First-principles data

CuInP2S6-type monolayer of CuGaP2S6 in its polar form, the polar form is taken with its dipole pointing up, doped by two symmetric gates, carriers at 300 K, atoms held fixed | DFT-LDA (remark: not checked against measurements; rough if the carriers fill a light pocket) | Fermi level minus the valence band maximum with 10×10¹³ holes per cm² -97 meV | Fermi level minus the valence band maximum with 3×10¹³ holes per cm² -23 meV | Fermi level minus the valence band maximum with 1×10¹³ holes per cm² 18 meV | Fermi level minus the conduction band minimum with 1×10¹³ electrons per cm² 78 meV | Fermi level minus the conduction band minimum with 3×10¹³ electrons per cm² 199 meV